r2SCAN+rVV10 gives the MgO (100) (Fm-3m)/Ba2PbO4 (112) (I4/mmm) interface, fit 2 an interfacial work of separation of 0.719 J m-2, a smallest cross-interface atomic separation of 2.06 Å and an interface dipole potential step ΔV of 0.965 eV.

r2SCAN+rVV10 gives Cmcm BaPd(010) on I4/mcm Mo5Si3(110) an interfacial work of separation of 1.90 J m-2, a smallest cross-interface atomic separation of 2.42 Å and a ΔΦ (BaPd relative to Mo5Si3) of -2.75 eV.

r2SCAN+rVV10 predicts that Pm-3m Ba3SnO(110) on Pm-3m TiRe(110) has an interfacial work of separation of 1.25 J m-2, a smallest cross-interface atomic separation of 2.87 Å and a ΔΦ (Ba3SnO relative to TiRe) of -2.98 eV.

r2SCAN+rVV10 gives the SrO (100) (Fm-3m)/SrMg2N2 (0001) (P-3m1) interface, fit 2 an interfacial work of separation of 0.711 J m-2, a smallest cross-interface atomic separation of 2.00 Å and an interface dipole potential step ΔV of -1.21 eV.

r2SCAN+rVV10 gives the Ta (110) (Im-3m)/PtSn (10-10) (P63/mmc) interface an interfacial work of separation of 3.05 J m-2, a smallest cross-interface atomic separation of 2.70 Å and a ΔΦ (Ta relative to PtSn) of 0.432 eV.

r2SCAN+rVV10 gives the RbCl (100) (Fm-3m)/ZnTe (110) (F-43m) interface an interfacial work of separation of 0.176 J m-2, a smallest cross-interface atomic separation of 2.36 Å and an interface dipole potential step ΔV of -1.01 eV.

r2SCAN+rVV10 gives the KF (100) (Fm-3m)/CuI (100) (F-43m) interface an interfacial work of separation of 0.259 J m-2, a smallest cross-interface atomic separation of 1.96 Å and an interface dipole potential step ΔV of -1.34 eV.

r2SCAN+rVV10 gives the NaAlF4 (010) (Cmcm)/YF3 (010) (Pnma) interface an interfacial work of separation of 0.396 J m-2, a smallest cross-interface atomic separation of 2.19 Å and an interface dipole potential step ΔV of -0.970 eV.

r2SCAN+rVV10 predicts that Cc Cu2SiSe3(010) on F-43m SiC(110) has an interfacial work of separation of 1.78 J m-2, a smallest cross-interface atomic separation of 1.82 Å and an interface dipole potential step ΔV of -0.132 eV.

r2SCAN+rVV10 predicts that P63mc PbI2(0001) [4H polytype] on Pnma Sb2Se3(100) has an interfacial work of separation of 0.167 J m-2, a smallest cross-interface atomic separation of 3.81 Å and an interface dipole potential step ΔV of -0.0567 eV.

r2SCAN+rVV10 predicts that the KF (100) (Fm-3m)/BaO2 (001) (I4/mmm) interface has an interfacial work of separation of 0.681 J m-2, a smallest cross-interface atomic separation of 2.44 Å and an interface dipole potential step ΔV of -1.33 eV.

r2SCAN+rVV10 predicts that corundum-structured Al2O3 (01−12) covered by W (110) (remark: this method failed a lab check: a work of adhesion's change between two substrates) has an interfacial work of separation of 2.10 J m-2, a work of adhesion Wad (at most 2γ_metal) of 2.10 J m-2 and a Young contact angle θY of 118 deg.

r2SCAN+rVV10 predicts that the Au (110) (Fm-3m)/Fe3Al (110) (Fm-3m) interface has an interfacial work of separation of 3.24 J m-2, a smallest cross-interface atomic separation of 2.62 Å and a ΔΦ (Au relative to Fe3Al) of 0.213 eV.

r2SCAN+rVV10 predicts that the Ta3Al2C (100) (P4132)/SnO2 (100) (P42/mnm) interface, fit 2 (remark: this method failed a lab check: work of separation) has an interfacial work of separation of 3.31 J m-2.

r2SCAN+rVV10 predicts that Ti2N (110) covered by Mo (110) has an interfacial work of separation of 3.84 J m-2, a work of adhesion Wad (at most 2γ_metal) of 3.84 J m-2, a Young contact angle θY of 82.1 deg and an interfacial separation of 1.73 Å.

r2SCAN+rVV10 predicts that the MgF2 (110) (P42/mnm)/CdTe (110) (F-43m) interface has an interfacial work of separation of 0.545 J m-2, a smallest cross-interface atomic separation of 2.39 Å and an interface dipole potential step ΔV of 0.400 eV.

r2SCAN+rVV10 gives the LaScO3 (001) (Pnma)/PbS (110) (Fm-3m) interface an interfacial work of separation of 1.08 J m-2, a smallest cross-interface atomic separation of 2.29 Å and an interface dipole potential step ΔV of -0.426 eV.

r2SCAN+rVV10 predicts that Fm-3m BaF2(111) on P21/m PbTi3O7(100), fit 2 has an interfacial work of separation of 0.604 J m-2, a smallest cross-interface atomic separation of 1.95 Å and an interface dipole potential step ΔV of 0.246 eV.

r2SCAN+rVV10 predicts that the BN (0001) (P63/mmc)/MgB4 (100) (Pnma) interface has an interfacial work of separation of 0.388 J m-2, a smallest cross-interface atomic separation of 2.66 Å and an interface dipole potential step ΔV of -0.925 eV.

r2SCAN+rVV10 gives R-3m BaGeF6(11-20) on Fm-3m Cs2SnCl6(111) an interfacial work of separation of 0.291 J m-2, a smallest cross-interface atomic separation of 2.91 Å and an interface dipole potential step ΔV of 0.658 eV.

r2SCAN+rVV10 gives the Ti3AlC2 (0001) (P63/mmc)/MgGeN2 (120) (Pna21) interface (remark: this method failed a lab check: work of separation) an interfacial work of separation of 3.68 J m-2.

r2SCAN+rVV10 predicts that the Co (0001) (P63/mmc)/MgO (100) (Fm-3m) interface (remark: this method failed a lab check: work of separation) has an interfacial work of separation of 0.907 J m-2.

r2SCAN+rVV10 predicts that the RbF (100) (Fm-3m)/NaCl (100) (Fm-3m) interface has an interfacial work of separation of 0.384 J m-2, a smallest cross-interface atomic separation of 2.65 Å and an interface dipole potential step ΔV of -1.82 eV.

r2SCAN+rVV10 gives the BaSnO3 (100) (Pm-3m)/RuS2 (100) (Pa-3) interface an interfacial work of separation of 1.11 J m-2, a smallest cross-interface atomic separation of 2.53 Å and an interface dipole potential step ΔV of 0.308 eV.